Computed values

Q: What does HSE06 hybrid DFT give for TaMg2La2Sr2SbO12 (No. 1)?
A: The average volume per atom is 12.7 Å^3/atom.

Experimentally, ZnTa2O6 (Pbcn) has a band gap of 4.36 eV.
Task: estimate the r2SCANh result for trirutile zinc tantalate.
Answer: theoretical smallest valence-to-conduction band separation at the same k-point 4.31 eV, calculated density 8.47 g/cc and energy relative to competing phases 7 meV atom⁻¹

Q: What does r2SCAN+U+rVV10 give for HfCrMnO7 (No. 147)?
A: The K0 is 61 GPa.

In experiments on MoC (phase not stated), the work function is 3.8 eV.
Q: What does DFT (PBEsol) give for a (001)-oriented surface of molybdenum monocarbide (No. 71)?
A: The E_vac − EF is 5.37 eV.